First-principles data

With r²SCAN+rVV10, we obtain for a surface Al atom (bonded to 9 Al, and to I of the adsorbate; 0.2 Å above the adsorbate-free surface's top heavy atom; one of 2 alike) beside intact adsorbed SiH2I2 on adsorbate-free Al(111) (surface coverage 0.91 nm⁻²) an Al-Al bond length (min) of 2.80 angstrom, a longest Al-Al bond distance of 2.96 angstrom and a length of the Al-I bond to the adsorbed species of 2.75 angstrom.